DFT results

TlCrOsO6 in P312 by PBEsol (remark: without LO-TO splitting) => highest zone-center phonon 682 cm-1
BaTiO3 in C2221, Sb substituting for Ti (site 2 of 2), 1 in 6 by r2SCAN-L (remark: doubtful: it includes the strain energy of another functional's geometry) => substitution energy 6.3 eV
(100) Co<sub>3</sub>Ag<sub>2</sub>Al surface in C2/m, no. 12, 4.1 Å slab by SOGGA => magnetic moment 0.8 μB/atom
TaNb<sub>2</sub>MoS<sub>8</sub> in P-6m2, no. 187, Sc at the Ta position, 1 in every 4 substituted by r2SCAN+D3(BJ) (remark: doubtful: it includes the strain energy of another functional's geometry) => substitution energy -1.0 eV